Computed values

Compound & System & Theory & Shortest bond from adsorbate Ir to surface Ir [Å] & Shortest bond from adsorbate C to surface Ir [Å] & Longest Ir-C bond length within the adsorbate [Å] & Longest C-C bond length within the adsorbate [Å] \\
\hline
Ir(cod)Cp adsorbed on Ir(211) & cod: 1,5-cyclooctadiene & rev-vdW-DF2 & 2.87 & 2.13 & 2.44 & 1.54 \\